DFT results

HSE06 on r²SCAN geometries gives an O atom (bonded to 3 In and 1 Ga; 2.55 Å from the defect) at interstitial H (charge -1; as a hydroxyl; nearest metals Ga at 2.4 Å, In at 2.6 Å, In at 2.7 Å, In at 2.8 Å and In at 3.2 Å) in amorphous 4:1:1 indium-gallium-zinc oxide (remark: such values missed their lab check; a learned potential made the glass; metals trap two of the electrons, and in HSE06 such forms are almost never as stable as charge +1; includes a lasting rearrangement of the glass) a C_Q(¹⁷O) of 2.57 MHz. HSE06 on r²SCAN geometries gives an O atom (bonded to 3 Ga at 1.85 to 2.02 Å) in amorphous oxide of In and Ga in the atomic ratio 1:5 (pristine structure from quench run 2) (remark: such values missed their lab check; a learned potential made the glass) a C_Q(¹⁷O) of 5.89 MHz. r2SCAN gives an O atom (bonded to 2 In and 1 Ga; to 2 In, 1 Ga and 1 Zn without the defect; 2.49 Å from the defect) at an O vacancy (charge +2; the missing O was bonded to 1 In, 2 Ga and 1 Zn; nearest metals In at 2.2 Å, Zn at 2.4 Å, Ga at 2.5 Å, Ga at 2.8 Å and In at 3.1 Å) in amorphous phase of InGaZnO₄ (3 K/ps quench) (remark: such values missed their lab check; a learned potential made the glass) a C_Q(¹⁷O) of 4.80 MHz and a quadrupolar asymmetry of 0.11. HSE06 on r²SCAN geometries predicts that an O atom (bonded to 3 In; to 4 In without the defect; 1.74 Å from the defect) at interstitial H (charge -1; as a hydroxyl; nearest metals In at 2.6 Å, In at 2.7 Å, In at 2.8 Å, In at 2.8 Å and In at 3.1 Å) in amorphous In2O3 (remark: such values missed their lab check; a learned potential made the glass; it may ionize in a larger cell; metals trap two of the electrons, and in HSE06 such forms are almost never as stable as charge +1; includes a lasting rearrangement of the glass) has a C_Q(¹⁷O) of 4.61 MHz. r2SCAN gives an O atom (bonded to 1 In and 2 Ga; 3.64 Å from the defect) at interstitial H (charge +1; as a hydroxyl; nearest metals Zn at 2.6 Å, In at 2.6 Å, In at 2.8 Å, Zn at 2.8 Å and Ga at 3.0 Å) in amorphous 1:1:2 indium-gallium-zinc oxide (remark: such values missed their lab check; a learned potential made the glass) a C_Q(¹⁷O) of 4.87 MHz and a quadrupolar asymmetry of 0.30. LAK on r²SCAN geometries predicts that an O atom (bonded to 1 Ga and 2 Zn; 3.01 Å from the defect) at an O vacancy (charge +2; the missing O was bonded to 3 Ga; nearest metals Ga at 2.3 Å, Ga at 2.6 Å, Ga at 2.8 Å, Ga at 2.8 Å and Zn at 2.9 Å) in amorphous 1:3:2 indium-gallium-zinc oxide (remark: such values missed their lab check; a learned potential made the glass) has a C_Q(¹⁷O) of 5.24 MHz. r2SCAN gives an O atom (neighbours Ga at 1.85 Å (which has 4 O), In at 2.09 Å (4 O), In at 2.11 Å (3 O); 3.23 Å from the defect) at an O vacancy holding one H (charge -1; as H on metal; the missing O was bonded to 3 In; nearest metals In at 2.1 Å, In at 2.1 Å, In at 3.1 Å, In at 3.6 Å and Ga at 3.7 Å) in amorphous 10:1:1 indium-gallium-zinc oxide (remark: such values missed their lab check; a learned potential made the glass; it may ionize in a larger cell; metals trap two of the electrons, and in HSE06 such forms are almost never as stable as charge +1; includes a lasting rearrangement of the glass) a C_Q(¹⁷O) of 6.28 MHz and a quadrupolar asymmetry of 0.57. r2SCAN gives an O atom (bonded to 4 Zn; 3.96 Å from the defect) at interstitial H (charge +1; as a hydroxyl; nearest metals Zn at 2.2 Å, Zn at 2.6 Å, In at 2.6 Å, In at 2.7 Å and In at 2.8 Å) in amorphous 4:2:3 indium-gallium-zinc oxide (remark: such values missed their lab check; a learned potential made the glass) a C_Q(¹⁷O) of -1.86 MHz and a quadrupolar asymmetry of 0.63. r2SCAN predicts that an O atom (bonded to 2 In and 2 Zn; 3.14 Å from the defect) at an O vacancy (charge +2; the missing O was bonded to 3 In and 1 Zn; nearest metals In at 2.3 Å, In at 2.7 Å, Zn at 2.7 Å, In at 2.8 Å and In at 3.4 Å) in amorphous 5:1:3 indium-gallium-zinc oxide (remark: such values missed their lab check; a learned potential made the glass; includes a lasting rearrangement of the glass) has a C_Q(¹⁷O) of 3.09 MHz and a quadrupolar asymmetry of 0.43. HSE06 on r²SCAN geometries predicts that an O atom (bonded to 1 Ga and 3 Zn; to 1 In, 1 Ga and 2 Zn without the defect; 3.63 Å from the defect) at interstitial H (charge -1; as H on metal; nearest metals In at 1.8 Å, In at 2.5 Å, In at 2.9 Å, In at 3.2 Å and Zn at 3.3 Å) in amorphous 2:1:3 indium-gallium-zinc oxide (remark: such values missed their lab check; a learned potential made the glass; usually not the lowest form at this charge; the sign means little, as η is near 1) has a C_Q(¹⁷O) of 1.82 MHz. r2SCAN predicts that an O atom (bonded to 2 In and 1 Ga; to 3 In and 1 Ga without the defect; 2.84 Å from the defect) at interstitial H (charge +1; as a hydroxyl; nearest metals In at 2.7 Å, In at 2.8 Å, In at 2.8 Å, In at 3.0 Å and In at 3.0 Å) in amorphous oxide of In and Ga in the atomic ratio 3:1 (remark: such values missed their lab check; a learned potential made the glass; includes a lasting rearrangement of the glass) has a C_Q(¹⁷O) of 4.94 MHz and a quadrupolar asymmetry of 0.30. r2SCAN predicts that an O atom (bonded to 2 In and 2 Zn; 3.95 Å from the defect) at an O vacancy holding two H (charge +2; as one H on metal and a hydroxyl; the missing O was bonded to 2 In and 1 Zn; nearest metals Zn at 1.9 Å, In at 2.0 Å, In at 2.3 Å, In at 3.2 Å and In at 3.4 Å) in amorphous oxide of In and Zn in the atomic ratio 1:1 (remark: such values missed their lab check; a learned potential made the glass) has a C_Q(¹⁷O) of 2.62 MHz and a quadrupolar asymmetry of 0.18.